First-principles data

DFT-PBEsol run on (11-20)-oriented AgAl3 surface in No. 187, 4.3 Å film (remark: doubtful) finished: D(E) averaged from about 0.2 eV below to about 0.2 eV above EF = 0.368 states/eV per atom
rVV10 run on VOCl in Pmmn, neutral V vacancy, under +1.5% of biaxial strain in the (001) plane, 24-atom cell finished: avg. 1NN radial relaxation around the defect (+ outward, − inward) = 0.165 Å, maximum host-atom displacement = 0.242 Å
PET-OMat-S+D3(BJ) (machine-learned potential) run on Zr3S4Se2 in No. 12 finished: heat of formation = -1.6 eV atom⁻¹
DFT-PBE run on Mo2CoS4 in C2/m, (100) surface, 11.0 Å film finished: D(E) averaged from about 0.2 eV below to about 0.2 eV above EF = 0.574 states/eV per atom
HSE06@PBE run on Ga6P5As in No. 156, neutral point defect As_{P} (site 2 of 5), 36-atom cell finished: calculated widest gap in the density of states around EF = 2.016 eV, calculated HOMO-LUMO energy gap ΔEHL = 2.016 eV
r2SCAN+rVV10 run on ordered Cd0.5Hg0.5Se in No. 160, neutral point defect Cd_{Hg}, 28-atom cell, from the pure elements (remark: doubtful: it includes the strain energy of another functional's geometry) finished: E_f = -1.0 eV
SCAN run on (111)-oriented antifluorite lithium selenide surface, 10.3 Å film finished: IP = 4.8 eV
PET-OMat-S (machine-learned potential) run on (110)-oriented BeAlB surface in No. 216, 5.2 Å film finished: surface energy = 1.9 J m⁻²